Calculated properties

We ran rev-vdW-DF2 on HCOO adsorbed on Ir(111) (remark: this method missed its lab check) and found that its formation energy (against H2O(g), CH4(g) and H2(g)) is 1.11 eV.
When Ru(cyclo[C(C(CH3)2)CHCHC(CH3)CHCH])(tmm) adsorbed on Ru(0001) (tmm: trimethylenemethane) is calculated with rev-vdW-DF2 (remark: this method missed its lab check), the formation energy (against Ru(s), CH4(g) and H2(g)) is 10.10 eV.